HSE gives a pair made of the O vacancy and a Sc atom occupying a Hf lattice site in ordered Hf₀.₅Zr₀.₅O₂ (Pc) (polar orthorhombic phase, Hf and Zr in alternate (001) planes, charge +2, spin 1/2, on the O site with 2 Hf and 1 Zr at a mean 2.11 Å, about C1 symmetry, nucleus: O with 2 Zr at 2.02 to 2.30 Å and 1 Hf at 2.11 Å, 2.54 Å from the atom with the most spin) a smallest-magnitude principal value of the ¹⁷O hyperfine tensor of 1.68 MHz, an intermediate-magnitude principal value of the ¹⁷O hyperfine tensor of 2.12 MHz, a principal component of A(¹⁷O) with the largest absolute value of -53.4 MHz and an A_iso^core(¹⁷O) of 15.7 MHz.
DD-PBE0 on HSE06 geometries predicts that Ba on Hf's site next to S on O's site in monoclinic HfO2 (P21/c) (charge -1, spin 1/2, on the O site with 3 Hf at a mean 2.08 Å, about C1 symmetry, nucleus: Hf with 7 O at 2.05 to 2.24 Å and 1 S at 2.71 Å, 2.71 Å from the atom with the most spin) (remark: this charge is never the stable one; the isotropic part lacks core polarization) has an A_iso(¹⁷⁷Hf) of -11.2 MHz and a dipolar ¹⁷⁷Hf hyperfine coupling constant T (A∥ = a_iso + 2T) of 0.31 MHz.
HSE06 on r²SCAN geometries gives an O atom (bonded to 2 In and 1 Ga; to 2 In and 2 Ga without the defect; 3.74 Å from the defect) at interstitial H (charge -1; as H on metal; nearest metals In at 1.8 Å, In at 2.0 Å, Ga at 3.1 Å, Ga at 3.5 Å and Ga at 3.7 Å) in amorphous ternary oxide containing indium and gallium in a mole ratio of 1 to 1 (remark: such values missed their lab check; a learned potential made the glass; usually not the lowest form at this charge) an electric quadrupole coupling constant C_Q of the O-17 nucleus of 4.86 MHz.
HSE06 on r²SCAN geometries predicts that an O atom (neighbours Ga at 1.80 Å (which has 4 O), Ga at 1.94 Å (5 O), Ga at 1.97 Å (3 O); 2.9 Å from the defect) at an O vacancy with one H 3.0 Å away (charge 0; as H on metal; the missing O was bonded to 2 Ga and 2 Zn; the metals nearest to the vacant site are Ga at 1.9 Å, Zn at 2.1 Å, Ga at 2.1 Å, Zn at 3.2 Å and Ga at 3.2 Å) in amorphous ternary oxide containing gallium and zinc in a mole ratio of 2 to 1 (remark: a learned potential made the glass; this form is never the stable one in HSE06) has a Ns↑ − Ns↓ in the atom's PAW sphere of 0.004 electrons and a p spin population ρp inside the atom's PAW sphere of 0.046 electrons.
transition-state theory with Eckart tunneling on PBE0-D3(BJ)//ωB97X-D3(BJ) gives the protonolysis reaction Nb(NH₂)F₄(g) + NH₃(g) → Nb(NH₂)₂F₃(g) + HF(g) (remark: the same calculation in ωB97M-V missed its lab check on rates) a log10 of the bimolecular rate constant in cm³/(molecule·s) at 100 °C (high-pressure limit) of -20.9, a log10 of the bimolecular rate constant in cm³/(molecule·s) at 200 °C (high-pressure limit) of -19.2, a log10 of the bimolecular rate constant in cm³/(molecule·s) at 300 °C (high-pressure limit) of -18.1 and a log10 of the bimolecular rate constant in cm³/(molecule·s) at 400 °C (high-pressure limit) of -17.3.
r²SCAN on HSE06 geometries gives a pair made of a N atom occupying an O lattice site and an In atom occupying a Sn lattice site in rutile SnO₂ (P4₂/mnm) (charge +3, spin 1/2, about C1 symmetry, nucleus: Sn with 6 O at 2.01 to 2.16 Å, 3.18 Å from the atom with the most spin) a ∫(ρ↑ − ρ↓) dV over the atom's Voronoi cell of 0.000 electrons.
harmonic transition-state theory on RPBE//rev-vdW-DF2 gives bond scission in IrH(PF₃)₄* to give IrH(PF₃)₃* and PF₃* on Ir(111) with a pre-existing CO adlayer of density 5.6 nm⁻² (surface cell area 1.61 nm²) (remark: no saddle was found on the path) a log10 of the reverse rate coefficient in s⁻¹ per surface site at 300 °C, for unit coverages of the reacting species of -15.8 and a log10(reaction probability per collision from the gas) at 300 °C, site blocking by the layer ignored of -35.4.
HSE06 on r²SCAN geometries predicts that a Ga atom (bonded to 4 O; 3.67 Å from the defect) at an O vacancy (charge +2; the missing O was bonded to 3 Ga; nearest metals Ga at 1.9 Å, Ga at 1.9 Å, Ga at 2.0 Å, Ga at 3.5 Å and Ga at 3.6 Å) in amorphous ternary oxide containing indium and gallium in a mole ratio of 1 to 5 (remark: such values missed their lab check; a learned potential made the glass) has a NQCC C_Q for Ga-71 of 13.2 MHz.
PBEsol on HSE06 geometries predicts that a Pd atom occupying a Si lattice site in 4H-SiC (P6₃mc) (4H polytype, charge +1, spin 1/2, on the hexagonal site of Si, about C3v symmetry, nucleus: C with 3 Si at 1.86 Å and 1 Pd at 2.09 Å, with the most spin) has an isotropic ¹³C hyperfine coupling constant of 36.9 MHz, an anisotropic ¹³C HFC A_aniso (A∥ = A_iso + 2A_aniso) of 26.3 MHz and a ∫(ρ↑ − ρ↓) dV over the atom's Voronoi cell of 0.284 electrons.
PBEsol ΔSCF on r²SCAN+rVV10 geometries gives a C atom (in C3H9Si; bonded to 3 H and Si; one of 3 alike) of the adsorbed product of the step O-H* + SiMe3(NMe2) → O-SiMe3* + HNMe2 on surface of dried amorphous SiO₂, with exposed Si atoms under strain and 1.4 free OH per square nanometre (surface concentration Γ = 0.69 nm⁻²) (remark: not checked against measurements; one small patch, and a learned potential made the glass; the surface is metastable, as it has a lower form; the product may have lower forms) a ΔEB(C 1s) relative to C bound to one Si and 3 H in gaseous (CH3)3SiN(CH3)2 of -0.10 eV.
RPBE on rescaled rev-vdW-DF2 geometries predicts that Rh in place of one Al atom 2.8 Å below the Al-terminated RuAl(100) surface (remark: the same calculation in rev-vdW-DF2 missed its lab check on pure metals) has an E_sub (Rh replacing Al, solid Rh and Al as references) of 1.95 eV and an energy of the impurity at this site relative to the same kind of site 5.8 Å deep (negative means more stable here) of -0.19 eV.
RPBE on r²SCAN geometries gives Al diffusion via vacancies in NiSi₂ (Fm-3m) (occupying the Si lattice site, associated with a missing Si atom) (remark: the same calculation in r2SCAN missed its lab check; an upper bound) an extrinsic diffusion activation energy (fixed vacancy concentration) of 1.32 eV.